Computed values

α-GaN, iron-on-gallium substitution neighboring a missing gallium atom (Fe_Ga–v_Ga), N↑ − N↓ equivalent to 6 μB at q = -2 and 5 μB at q = -3, higher-lying local minimum at q = -3 by DD-r2SCAN + one-dimensional multiphonon theory with HSE06 coupling (remark: the spin is unsure; such values missed their lab check badly, and real capture can be far faster) → direct multiphonon electron capture cross-section at 300 K, charge state -2 1e-20 cm²
interstitial O near the interface of amorphous SiO2 on amorphous InGaZnO4 (model 2), 1.9 Å into the amorphous SiO2 from interface 2, bonded to 1 O at charge +1, bonded to 1 In + 1 Si at charge -2 by HSE06 (remark: one site in one model; this method missed its lab check) → Fermi-contact term A_iso for O-17, atom of highest spin density, q = +1 -50.7 MHz